Simulation summary

Compound & Space group & System & Theory & Remark & Result \\
\hline
alpha-Al2O3 & R-3c & Fe on Al's site, charge -1, spin 2, about C1 symmetry & DD-PBE0 on HSE06 geometries & - & spin population summed over all Al atoms 0.01 electrons; spin population summed over all Fe atoms 3.69 electrons; spin population summed over all O atoms 0.30 electrons \\
amorphous indium gallium zinc oxide with an atomic ratio of In:Ga:Zn = 4:2:3 & - & O atom (bonded to 3 In; 3.04 Å from the defect) at interstitial H (charge -1; as a hydroxyl; nearest metals In at 2.6 Å, In at 2.7 Å, In at 3.0 Å, Zn at 3.0 Å and In at 3.2 Å) & DFT (r2SCAN) & such values missed their lab check; a learned potential made the glass; metals trap two of the electrons, and in HSE06 such forms are almost never as stable as charge +1 & ¹⁷O C_Q 5.67 MHz; EFG tensor asymmetry 0.28 \\
SrAs3 & C2/m & r2SCAN structure, axes c < b < a & r2SCAN + spin-orbit coupling & without dispersion, so weakly bound layers or chains may lie too far apart; its Fermi surface is small, so slight doping could change this greatly & Fermi velocity averaged over the Fermi surface 3.43 ×10⁵ m/s \\
Y-substituted wurtzite GaN (8.33% cation-site substitution) & - & biaxially strained (-2%) (0001) film, single Ga44Y4N48 SQS, coherent polarization reversal through the layered hexagonal phase & DFT-LDA & not checked against measurements & ferroelectric switching barrier 593.8 meV per formula unit; reaction energy of polarization switching, E_final − E_initial, without dopant rearrangement 0.3 meV per formula unit \\
low-density amorphous InGaZnO4 (5.53 g/cm³) & - & O atom (bonded to 1 In, 2 Ga and 1 Zn at 1.87 to 2.22 Å), pristine structure from quench run 1 & LAK on r2SCAN geometries & such values missed their lab check; a learned potential made the glass & ¹⁷O C_Q -2.54 MHz \\
a single Si adatom on Ag(111) & - & - & r2SCAN+rVV10 & - & nearest-neighbour distance to Ag at the preferred adsorption site 2.46 angstrom; h_ad at the global-minimum site (zero at the clean surface's outermost atom) 1.75 angstrom; Bader partial charge at the energetically preferred site 0.30 e; adatom local spin magnetic moment, magnitude, by Hirshfeld analysis at the energetically most favourable site 0.00 μ_B; hcp-hollow energy minus fcc-hollow energy 0.060 eV \\
TiN(001)/a-ZrO2/TiN(001) stack with 5.2 additional O atoms per nm² & - & interface number 1 & LAK & one small model of the interface; the same calculation in HSE06 failed its lab check on electron barriers & hole barrier height from the Fermi level to the oxide VBM 2.32 eV \\
amorphous Ga-Zn mixed oxide with a molar Ga-to-Zn ratio of 1:5 & - & Zn atom (neighbours O at 1.92, 1.97 and 2.00 Å; H at 1.67 Å; nearest metal Zn at 2.97 Å; 1.67 Å from the defect) at an O vacancy holding one H (charge +1; as H on metal; the missing O was bonded to 4 Zn; nearest metals Zn at 1.7 Å, Zn at 2.1 Å, Zn at 2.8 Å, Zn at 3.2 Å and Zn at 3.6 Å) & HSE06 ΔSCF on r2SCAN geometries & not checked against measurements; a learned potential made the glass; includes a lasting rearrangement of the glass; without the cell's charged background, about 0.2 eV higher per unit of positive charge & Zn 2p core-level shift (CLS) from the mean Zn binding energy in the pristine film 0.00 eV \\
Ge & P6_3/mmc & (0001) extrinsic stacking fault, periodic images 56 Å apart & DFT (r2SCAN) & not checked against measurements & theoretical band gap of the perfect crystal 0.097 eV \\
HfO2(-111) (monoclinic, hydroxylated, 2.3 terminal OH nm⁻² + 2.3 bridging OH nm⁻²) & - & Cl atom (in Cl3Zr; bonded to Zr) of reacted ZrCl4 (split into Cl3Zr (on Hf and O) and Cl (on Hf)), adsorbed at a surface density of 0.76 × 10¹⁴ per cm² & HSE06 ΔSCF on r2SCAN+rVV10 geometries & not checked against measurements; other products may be lower & Cl 2p3/2 binding energy shift relative to Cl bonded to Zr in gas-phase ZrCl4 -2.69 eV \\
zinc-blende GaAs & - & Ge at the As position, atoms exchanged with reservoirs of the pure elements & r2SCAN with HSE06 band edges & not checked against measurements & formation energy ΔE_f with the Fermi level at the center of the bandgap 1.05 eV; most stable charge state with the Fermi level at midgap -1 e \\
gaseous GaH2Ph & - & name: dihydrido(phenyl)gallium & ωB97M-V//ωB97X-D3(BJ) & - & ΔE_relax (cation, neutral geometry → cation geometry) -0.26 eV; anion energy change on optimisation from the neutral molecule's geometry -0.10 eV \\
a shorted capacitor of wurtzite AlN (0001) between Pd(110) electrodes & - & 8 cation planes thick, fcc Pd strained to fit the film, abrupt single-domain model & r2SCAN+rVV10 & not checked against measurements & out-of-plane E-field in the film (negative if depolarizing) -5.0 MV/cm \\
an isolated pair of neutral K and W atoms & - & lowest electronic state found, classical scattering by the repulsive part of the potential, by centre-of-mass energy & scalar-relativistic PBE0 & not checked against measurements & σ_m at 100 eV 4.30 Å²; σ_m at 300 eV 2.65 Å²; σ_m at 1000 eV 1.43 Å²; σ_m at 3000 eV 0.744 Å² \\
an isolated pair of neutral Ru and Te atoms & - & lowest electronic state found, relative to the separate atoms & scalar-relativistic CCSD(T) & not checked against measurements & interaction energy at a separation of 1.6 Å 16.83 eV; interaction energy at a separation of 1.8 Å 4.652 eV; interaction energy at a separation of 2 Å -0.391 eV; interaction energy at a separation of 2.2 Å -2.458 eV \\
β-Si3N4 & P63/m & Pt on Si's site, charge -4, Pt relaxed off the site, no free-carrier scattering, averaged over directions & r2SCAN + T-matrix and Boltzmann transport & this method missed its lab check on dopants that give free carriers; the defect's scattering is probably a little low; this method makes the pure crystal's conductivity far too high & lattice heat conductivity for 1 × 10¹⁷ defects per cubic centimetre at 300 K 203 W m-1 K-1; κ_ph (T = 300 K, n_def = 1 × 10¹⁸ cm⁻³) 187 W m-1 K-1; κ_lat(300 K) at a defect concentration of 1×10¹⁹ cm⁻³ 124 W m-1 K-1; 300 K lattice thermal conductivity at a defect density of 1E20 cm-3 43.3 W m-1 K-1 \\